At the r2SCAN+D3(BJ) level, a 2D sheet of SnZrS2Se2 (Pmn21, No. 31) (1 layer) (remark: doubtful: it includes the strain energy of another functional's geometry) shows an E_f of -1.0 eV atom⁻¹.